[r2SCAN with HSE06 band edges] Sr2Bi2O2Se3 (space group C2/m), F on O's site: zero phonon line (hole capture at charge -1) = 1.12 eV, relaxation energy (hole capture at charge -1) = 0.40 eV, mean phonon energy (hole capture at charge -1) = 18 meV, classical barrier to nonradiative capture (hole capture at charge -1) = 0.33 eV, emission peak if radiative (hole capture at charge -1) = 0.72 eV, emission width at 300 K (hole capture at charge -1) = 0.35 eV